When HCHO_ads → HCO_ads + H_ads on silicon-terminated tetragonal MoSi2(112) is calculated with harmonic transition-state theory on r2SCAN+rVV10//rev-vdW-DF2 (remark: the same calculation in rev-vdW-DF2 missed its lab check on barriers), the log10 of the forward rate constant in s⁻¹ (200 °C) is 1.4, the log10 of the forward rate constant in s⁻¹ (300 °C) is 3.5, the log10 of the forward rate constant in s⁻¹ (400 °C) is 4.9, the log10 of the backward rate constant in s⁻¹ (300 °C, per site at unit coverages) is 4.4 and the log10 of the reaction probability per collision from the gas (300 °C) is 0.0.

We ran harmonic transition-state theory on optB88-vdW//rev-vdW-DF2 on cleavage of oxygen from surface-bound HCO, with CH and O both staying adsorbed, on NiSi2(111) terminated by silicon (remark: the same calculation in rev-vdW-DF2 missed its lab check on barriers) and found that its log10 of the forward rate constant in s⁻¹ (200 °C) is 1.0, its log10 of the forward rate constant in s⁻¹ (300 °C) is 3.2, its log10 of the forward rate constant in s⁻¹ (400 °C) is 4.8 and its log10 of the backward rate constant in s⁻¹ (300 °C, per site at unit coverages) is 1.9.

We ran harmonic transition-state theory on r2SCAN+rVV10//rev-vdW-DF2 on the CO(a) → C(a) + O(a) step on a Mo3Si(110) slab with Si termination (remark: the same calculation in rev-vdW-DF2 missed its lab check on barriers; a much lower path may exist) and found that its log10 of the forward rate constant in s⁻¹ (200 °C) is -9.7, its log10 of the forward rate constant in s⁻¹ (300 °C) is -5.9, its log10 of the forward rate constant in s⁻¹ (400 °C) is -3.3, its log10 of the backward rate constant in s⁻¹ (300 °C, per site at unit coverages) is 1.1 and its log10 of the reaction probability per collision from the gas (300 °C) is -7.1.

When the reaction Ni(iPr-dad)2* → Ni(CH3CH(CH3)NCHCHNC(CH3)CH3)(iPr-dad)* + H* on Ni/Si-terminated NiSi(111) (iPr-dad: 1,4-diisopropyl-1,4-diazabutadiene) is calculated with harmonic transition-state theory on optB88-vdW//rev-vdW-DF2 (remark: the same calculation in rev-vdW-DF2 missed its lab check on barriers), the log10 of the forward rate constant in s⁻¹ (200 °C) is 9.4, the log10 of the forward rate constant in s⁻¹ (300 °C) is 10.1, the log10 of the forward rate constant in s⁻¹ (400 °C) is 10.6, the log10 of the backward rate constant in s⁻¹ (300 °C, per site at unit coverages) is -14.0 and the log10 of the reaction probability per collision from the gas (300 °C) is 0.0.

When the reaction MoOI2* → MoI2* + O* on Mo(110) is calculated with harmonic transition-state theory on RPBE//rev-vdW-DF2 (remark: the saddle has no imaginary mode on a rigid slab), the log10 of the forward rate constant in s⁻¹ (200 °C) is 11.5, the log10 of the forward rate constant in s⁻¹ (300 °C) is 11.7 and the log10 of the forward rate constant in s⁻¹ (400 °C) is 11.8.

We ran harmonic transition-state theory on RPBE//rev-vdW-DF2 on Al(CH3)2ClI* → Al(CH3)ClI* + CH3* on Al-terminated Al3Ta(110) (remark: the barrier may be too low, as DFT didn't follow the whole path) and found that its log10 of the forward rate constant in s⁻¹ (200 °C) is -0.4, its log10 of the forward rate constant in s⁻¹ (300 °C) is 1.7, its log10 of the forward rate constant in s⁻¹ (400 °C) is 3.2 and its log10 of the backward rate constant in s⁻¹ (300 °C, per site at unit coverages) is -0.8.

When the loss of one H atom from adsorbed CH2C to the Ru(10-11) surface, leaving CHC* and H* is calculated with harmonic transition-state theory on optB88-vdW//rev-vdW-DF2 (remark: the same calculation in rev-vdW-DF2 missed its lab check on barriers), the log10 of the forward rate constant in s⁻¹ (200 °C) is 9.4, the log10 of the forward rate constant in s⁻¹ (300 °C) is 10.0, the log10 of the forward rate constant in s⁻¹ (400 °C) is 10.5 and the log10 of the backward rate constant in s⁻¹ (300 °C, per site at unit coverages) is 7.2.

We ran harmonic transition-state theory on RPBE//rev-vdW-DF2 on the loss of one H atom from adsorbed WO(OH)Cl2 to the W(110) surface, leaving WO2Cl2* and H* and found that its log10 of the forward rate constant in s⁻¹ (200 °C) is 5.5, its log10 of the forward rate constant in s⁻¹ (300 °C) is 6.7 and its log10 of the forward rate constant in s⁻¹ (400 °C) is 7.6.

We ran harmonic transition-state theory on rev-vdW-DF2 on CH3NH2* → CH3NH* + H* on Hf/N-terminated HfN(100) (remark: this method missed its lab check on barriers; the program warned about an electronic state; the barrier may be too low, as DFT didn't follow the whole path) and found that its log10 of the forward rate constant in s⁻¹ (200 °C) is 3.2, its log10 of the forward rate constant in s⁻¹ (300 °C) is 4.9, its log10 of the forward rate constant in s⁻¹ (400 °C) is 6.1, its log10 of the backward rate constant in s⁻¹ (300 °C, per site at unit coverages) is 0.9 and its log10 of the reaction probability per collision from the gas (300 °C) is -1.5.

When the reaction Al(CH3CH(CH2)CH3)3Cl* + TiCl3* → Al(CH3CH(CH2)CH3)2Cl* + Ti(CH3CH(CH2)CH3)Cl3* on Al-terminated γ-TiAl(110) is calculated with harmonic transition-state theory on rev-vdW-DF2 (remark: this method missed its lab check on barriers), the log10 of the forward rate constant in s⁻¹ (200 °C, per site at unit coverages) is 5.5, the log10 of the forward rate constant in s⁻¹ (300 °C, per site at unit coverages) is 6.7, the log10 of the forward rate constant in s⁻¹ (400 °C, per site at unit coverages) is 7.5 and the log10 of the backward rate constant in s⁻¹ (300 °C, per site at unit coverages) is 2.1.

We ran harmonic transition-state theory on rev-vdW-DF2 on dissociation of adsorbed SiHOC(CH3)(CHC(CH3)(O)) into acac* and SiH* on Rh(211) (acac: acetylacetonate) (remark: this method missed its lab check on barriers; a bond is so stretched that an adsorbate may be little more than its pieces) and found that its log10 of the forward rate constant in s⁻¹ (200 °C) is 9.1, its log10 of the forward rate constant in s⁻¹ (300 °C) is 9.8 and its log10 of the forward rate constant in s⁻¹ (400 °C) is 10.3.

When the surface reaction NH3_ads + F_ads → NH2_ads + HF_ads on Al-terminated Al3Ti(110) is calculated with harmonic transition-state theory on r2SCAN+rVV10//rev-vdW-DF2 (remark: the same calculation in rev-vdW-DF2 missed its lab check on barriers; a lower minimum lies just before the saddle), the log10 of the forward rate constant in s⁻¹ (200 °C, per site at unit coverages) is -3.8, the log10 of the forward rate constant in s⁻¹ (300 °C, per site at unit coverages) is -1.0 and the log10 of the forward rate constant in s⁻¹ (400 °C, per site at unit coverages) is 1.0.

We ran harmonic transition-state theory on RPBE//rev-vdW-DF2 on the loss of one H atom from adsorbed CH3CHNHCH3 to the Ir(111) surface, leaving CH3CNHCH3* and H* and found that its log10 of the forward rate constant in s⁻¹ (200 °C) is 8.1, its log10 of the forward rate constant in s⁻¹ (300 °C) is 9.0, its log10 of the forward rate constant in s⁻¹ (400 °C) is 9.6 and its log10 of the backward rate constant in s⁻¹ (300 °C, per site at unit coverages) is 6.7.

We ran harmonic transition-state theory on optB88-vdW//rev-vdW-DF2 on the reaction CH2CHOH* → CH2COH* + H* on Ni(111) (remark: the same calculation in rev-vdW-DF2 missed its lab check on barriers) and found that its log10 of the forward rate constant in s⁻¹ (200 °C) is 8.0, its log10 of the forward rate constant in s⁻¹ (300 °C) is 8.8, its log10 of the forward rate constant in s⁻¹ (400 °C) is 9.5, its log10 of the backward rate constant in s⁻¹ (300 °C, per site at unit coverages) is 7.7 and its log10 of the reaction probability per collision from the gas (300 °C) is -0.2.

When the reaction TiF* + H* → Ti* + HF* on Si-terminated C49-TiSi2(021) (axes a < c < b) is calculated with harmonic transition-state theory on optB88-vdW//rev-vdW-DF2 (remark: the same calculation in rev-vdW-DF2 missed its lab check on barriers; only an estimate, as no saddle converged), the log10 of the forward rate constant in s⁻¹ (200 °C, per site at unit coverages) is -17.9, the log10 of the forward rate constant in s⁻¹ (300 °C, per site at unit coverages) is -12.6, the log10 of the forward rate constant in s⁻¹ (400 °C, per site at unit coverages) is -8.8 and the log10 of the backward rate constant in s⁻¹ (300 °C, per site at unit coverages) is 8.3.

We ran harmonic transition-state theory on optB88-vdW//rev-vdW-DF2 on adsorbed NbBr5 + adsorbed Si → adsorbed NbBr4 + adsorbed SiBr on Si-terminated NbSi2(10-12) (remark: the same calculation in rev-vdW-DF2 missed its lab check on barriers; further bonds break past the saddle) and found that its log10 of the forward rate constant in s⁻¹ (200 °C, per site at unit coverages) is 7.4, its log10 of the forward rate constant in s⁻¹ (300 °C, per site at unit coverages) is 8.3, its log10 of the forward rate constant in s⁻¹ (400 °C, per site at unit coverages) is 9.0 and its log10 of the backward rate constant in s⁻¹ (300 °C, per site at unit coverages) is 1.5.

When the reaction CN* → C* + N* on Si-terminated PtSi(011) (axes b < a < c) is calculated with harmonic transition-state theory on optB88-vdW//rev-vdW-DF2 (remark: the same calculation in rev-vdW-DF2 missed its lab check on barriers; the surface itself rearranges; a much lower path may exist), the log10 of the forward rate constant in s⁻¹ (200 °C) is -26.0, the log10 of the forward rate constant in s⁻¹ (300 °C) is -19.5, the log10 of the forward rate constant in s⁻¹ (400 °C) is -14.9 and the log10 of the backward rate constant in s⁻¹ (300 °C, per site at unit coverages) is 4.8.

We ran harmonic transition-state theory on RPBE//rev-vdW-DF2 on the reaction CH2N* → HCN* + H* on Co(0001) and found that its log10 of the forward rate constant in s⁻¹ (200 °C) is 4.8, its log10 of the forward rate constant in s⁻¹ (300 °C) is 6.3, its log10 of the forward rate constant in s⁻¹ (400 °C) is 7.3 and its log10 of the backward rate constant in s⁻¹ (300 °C, per site at unit coverages) is 4.4.

When the surface reaction H2O_ads + Cl_ads → HCl_ads + OH_ads on Al-terminated RuAl(100) is calculated with harmonic transition-state theory on r2SCAN+rVV10//rev-vdW-DF2 (remark: the same calculation in rev-vdW-DF2 missed its lab check on barriers; a lower minimum lies just before the saddle), the log10 of the forward rate constant in s⁻¹ (200 °C, per site at unit coverages) is 3.2, the log10 of the forward rate constant in s⁻¹ (300 °C, per site at unit coverages) is 5.0 and the log10 of the forward rate constant in s⁻¹ (400 °C, per site at unit coverages) is 6.2.

We ran harmonic transition-state theory on optB88-vdW//rev-vdW-DF2 on the reaction SiBrCl3* → SiBrCl2* + Cl* on Si-terminated TaSi2(10-12) (remark: the same calculation in rev-vdW-DF2 missed its lab check on barriers) and found that its log10 of the forward rate constant in s⁻¹ (200 °C) is 7.0, its log10 of the forward rate constant in s⁻¹ (300 °C) is 7.9, its log10 of the forward rate constant in s⁻¹ (400 °C) is 8.6, its log10 of the backward rate constant in s⁻¹ (300 °C, per site at unit coverages) is -1.2 and its log10 of the reaction probability per collision from the gas (300 °C) is -4.1.

We ran harmonic transition-state theory on optB88-vdW//rev-vdW-DF2 on cleavage of hydrogen from surface-bound CH3CH2CH2CH3, with CH3CH2CH2CH2 and H both staying adsorbed, on CoSi2(111) terminated by silicon (remark: the same calculation in rev-vdW-DF2 missed its lab check on barriers) and found that its log10 of the forward rate constant in s⁻¹ (200 °C) is -1.6, its log10 of the forward rate constant in s⁻¹ (300 °C) is 0.8, its log10 of the forward rate constant in s⁻¹ (400 °C) is 2.4, its log10 of the backward rate constant in s⁻¹ (300 °C, per site at unit coverages) is 1.2 and its log10 of the reaction probability per collision from the gas (300 °C) is -11.1.

We ran harmonic transition-state theory on rev-vdW-DF2 on the elementary step CH3F* → CH3* + F* on the N-terminated (10-11) surface of ε-phase TaN (remark: this method missed its lab check on barriers; a structure isn't fully relaxed) and found that its log10 of the forward rate constant in s⁻¹ (200 °C) is 10.3, its log10 of the forward rate constant in s⁻¹ (300 °C) is 10.9, its log10 of the forward rate constant in s⁻¹ (400 °C) is 11.3, its log10 of the backward rate constant in s⁻¹ (300 °C, per site at unit coverages) is -15.8 and its log10 of the reaction probability per collision from the gas (300 °C) is 0.0.

When the dissociation of MoO(NH2)Cl2* into MoOCl2* and NH2* on Mo/N-terminated β-Mo2N(001) is calculated with harmonic transition-state theory on RPBE//rev-vdW-DF2, the log10 of the forward rate constant in s⁻¹ (200 °C) is -0.6, the log10 of the forward rate constant in s⁻¹ (300 °C) is 1.8, the log10 of the forward rate constant in s⁻¹ (400 °C) is 3.5 and the log10 of the backward rate constant in s⁻¹ (300 °C, per site at unit coverages) is 8.3.

When formation of cyclo[CCCHCHCH]* and H* from cyclo[CCHCHCHCH]* on the RhAl(110) facet with Al/Rh termination is calculated with harmonic transition-state theory on r2SCAN+rVV10//rev-vdW-DF2 (remark: the same calculation in rev-vdW-DF2 missed its lab check on barriers), the log10 of the forward rate constant in s⁻¹ (200 °C) is 9.0, the log10 of the forward rate constant in s⁻¹ (300 °C) is 9.7, the log10 of the forward rate constant in s⁻¹ (400 °C) is 10.3 and the log10 of the backward rate constant in s⁻¹ (300 °C, per site at unit coverages) is 5.4.